Simulation summary

crystal; symmetry; system; functional; remark; result
gaseous Ge(NHMe)4; -; name: tetrakis(methylamino)germane; binary-encounter-Bethe (BEB) theory on G0W0 levels//ωB97X-D3(BJ); not checked against measurements; "electron-impact ionization rate coefficient (Maxwellian electrons, kT = 2 eV) 9.3e-16 m³/s; electron-impact ionization rate coefficient (Maxwellian electrons, kT = 3 eV) 6.5e-15 m³/s; electron-impact ionization rate coefficient (Maxwellian electrons, kT = 5 eV) 3.8e-14 m³/s; electron-impact ionization rate coefficient (Maxwellian electrons, kT = 10 eV) 1.9e-13 m³/s"
luzonite Ga0.75Al0.25As; -; Fe_i, ordered alloy, at the chemical-potential limit that minimizes the defect formation energy, μ_Fe = 0 eV referenced to the element; r2SCAN with HSE06 band edges; "a lower state may be missing; not checked against measurements"; "formation energy with Fermi level at valence band top (charge +2) 1.39 eV; formation energy with Fermi level at valence band top (charge +1) 1.52 eV; formation energy with Fermi level at valence band top (charge 0) 2.61 eV; formation energy with Fermi level in mid gap 2.36 eV"
clean In2O3(111) slab with the bixbyite structure; -; ligand transfer O* + CF4 → O-CF3* + F*, which hands F to a top In atom (originally bonded to 5 O), in-plane supercell area: 1.78 nm2; rev-vdW-DF2//r2SCAN+rVV10; "not checked against measurements; the ligand ends on another atom"; reaction energy (from the separated reactants to the product) -1.69 eV
reaction Ru(cymene)(chd)* → Ru(chd)* + cymene* on Ru(0001) precovered with 5.0 H per nm²; -; 1.59 nm² cell, chd: 1,3-cyclohexadiene, cymene: p-cymene; harmonic transition-state theory on rev-vdW-DF2; "this method missed its lab check on clean surfaces' barriers; the search may have missed a lower arrangement of the layer; any barrier to entering the layer is left out; DFT didn't follow the whole path; may be too fast, as any rise to the separated fragments isn't counted"; log10 of the reaction probability per collision from the gas (300 °C, if the layer doesn't block it) 0.0
GaH(CH3)2 + AlH3 → GaH2(CH3) + AlH2(CH3) TS (ligand exchange, gas phase); -; step 2 of the 2-step path with 2S+1 = 1; ωB97X-D3(BJ); -; "magnitude of the imaginary frequency 205 cm-1; Ga-Al distance (additional bond between the two reactants) 2.80 Å; Ga-Al Mayer bond order (additional bond between the two reactants) 0.23; total Hirshfeld charge on the first reactant's atoms 0.08 e"
Si0.5Ge0.5(100)-p(2×2) (clean, asymmetric-dimer model); -; Cl atom (bonded to Si of the surface) of reacted BCl3 (split into BCl2 (on Ge) and Cl (on Si)), adsorption density 0.82 nm⁻²; PBEsol ΔSCF on r2SCAN+rVV10 geometries; "not checked against measurements; one random arrangement of the alloy; other products may be lower"; core-level Cl 2p3/2 binding-energy shift (relative to Cl bonded to B in gaseous BCl3) -3.05 eV
amorphous GaZnO_x (Ga/Zn = 1/5); -; "O atom (neighbours Ga at 1.89 Å (which has 4 O), Zn at 1.97 Å (3 O), Zn at 2.06 Å (4 O), Zn at 2.28 Å (5 O); 2.22 Å from the defect) at an O vacancy (charge +2; the missing O was bonded to 4 Zn; nearest metals Zn at 2.1 Å, Zn at 2.4 Å, Zn at 2.6 Å, Zn at 3.0 Å and Ga at 3.2 Å)"; r2SCAN with half a core hole; "such values missed their lab check; a learned potential made the glass; includes a lasting rearrangement of the glass"; "shift of the onset of the O K-edge absorption (relative to the same atom without the defect) -0.28 eV; shift of the centroid of the O K-edge absorption (relative to the same atom without the defect) -0.36 eV"
reaction Ni(CO)* → Ni* + CO* on Ni-terminated δ-Ni2Si(100) (axes b < a < c) precovered with 15.3 Si per nm²; -; periodic surface cell of 1.05 square nanometres; harmonic transition-state theory on optB88-vdW//rev-vdW-DF2; "the same calculation in rev-vdW-DF2 missed its lab check on clean surfaces' barriers; the surface itself rearranges; the barrier may be far too high, as the path may not begin at the reactant's lowest pose"; log10 of the backward rate constant in s⁻¹ (300 °C, per site at unit coverages) 11.3
adsorbate-free Mo (110) facet; -; "surface Mo atom (bonded to 10 Mo, and to Mo of the adsorbate; level with the adsorbate-free surface's top heavy atom) beside intact adsorbed Mo(NMe2)4, adsorption density 0.89 nm⁻²"; r2SCAN ΔSCF on r2SCAN+rVV10 geometries; "its lab check passed, but had no case like this; partly dissociated, with a bond stretched by over 18%"; "core-level Mo 3d5/2 binding energy (from the Fermi level, calibrated to one measured line) 227.74 eV; core-level Mo 3d5/2 binding-energy shift (relative to the substrate's own line) -0.16 eV; initial-state part of the Mo 3d5/2 shift (relative to the substrate's own line) -0.17 eV; final-state (screening) part of the Mo 3d5/2 shift (relative to the substrate's own line) 0.01 eV"
trigonal LN; -; Ni_Nb, each chemical potential set to the energy per atom of the pure element; rev-vdW-DF2 with HSE06 band edges; not checked against measurements; "formation energy with Fermi level in mid gap 8.76 eV; most stable charge with Fermi level in mid gap -2 e"
Mg-substituted ZnS in the layered hexagonal phase, kept flat, with Mg at 50% cation-site occupancy; -; zero pressure, one Zn24Mg24S48 SQS; HSE06 on r2SCAN+rVV10 geometries; not checked against measurements; energy relative to the wurtzite phase 205.1 meV per formula unit
wet-etch step in which aqueous OH⁻ and N(CH3)4⁺ together break the Si-Ge bond of the SiGe model SiH(OH)2-GeH3; -; associative reaction path, 1 M etchant as a preformed complex, 3 added explicit waters; ωB97M-V/SMD//B3LYP-D4; "this method missed its lab check; the change with temperature is unreliable; ωB97M-V's barriers for Ge and SiGe are far above those from measured etch rates"; "Gibbs energy barrier at 80 °C (largest rise from the reactants or any minimum reached first) 44.5 kJ/mol; log10 of the Eyring rate per bond in s⁻¹ (80 °C, 1 mol/L of preassociated etchant) 6.3"
amorphous InZnO_x (In/Zn = 1/5); -; "O atom (of a hydroxyl; neighbours Zn at 1.99 Å (which has 5 O), Zn at 2.03 Å (4 O), Zn at 2.15 Å (5 O); H at 0.967 Å; 0.97 Å from the defect) at interstitial H (charge +1; as a hydroxyl; nearest metals Zn at 2.2 Å, Zn at 2.3 Å, Zn at 2.5 Å, Zn at 2.8 Å and Zn at 2.9 Å)"; LAK with a full core hole on r2SCAN geometries; "such values missed their lab check; a learned potential made the glass"; "shift of the onset of the O K-edge absorption (relative to the same atom without the defect) 0.63 eV; shift of the centroid of the O K-edge absorption (relative to the same atom without the defect) 0.76 eV"
elementary step AlH(acac)(ads) → AlH(ads) + acac(ads) on NiAl(100) with Al termination; -; acac: acetylacetonate; harmonic transition-state theory on optB88-vdW//rev-vdW-DF2; the same calculation in rev-vdW-DF2 missed its lab check on barriers; "log10 of the forward rate constant in s⁻¹ (200 °C) 4.7; log10 of the forward rate constant in s⁻¹ (300 °C) 6.2; log10 of the forward rate constant in s⁻¹ (400 °C) 7.3; log10 of the backward rate constant in s⁻¹ (300 °C, per site at unit coverages) 4.3"
InGaZnO4; P2/m; Ga on Zn's site next to Li on Zn's site, Ga and Zn ordered in rows, charge +1, spin 1/2, about C1 symmetry; DD-PBE0 on HSE06 geometries; -; "net spin on all the Ga atoms -0.02 electrons; net spin on all the In atoms 0.00 electrons; net spin on all the Li atoms 0.00 electrons; net spin on all the O atoms 1.02 electrons; net spin on all the Zn atoms 0.00 electrons"
ZnSe (zinc(II) selenide); -; Ti_Zn, net magnetization 0 μB (q = +2), 1 μB (q = +1); HSE06; -; "transition level above valence band (+2/+1) 0.30 eV; transition level below conduction band (+2/+1) 2.12 eV"